Computed values

Formula	Case	Theory	Remark	200 °C forward rate constant, log10(k/s⁻¹)	300 °C forward rate constant, log10(k/s⁻¹)	400 °C forward rate constant, log10(k/s⁻¹)	log10(k<sub>rev</sub>/s⁻¹) at 300 °C, per site at unit coverages
reaction HCOOH* → HCO* + OH* on Ru(10-15) precovered with 1.2 dmpd per nm²	1.69 nm² cell, dmpd: 2,4-dimethylpentadienyl	harmonic transition-state theory on optB88-vdW//rev-vdW-DF2	the same calculation in rev-vdW-DF2 missed its lab check on clean surfaces' barriers	9.6	10.3	10.7	1.2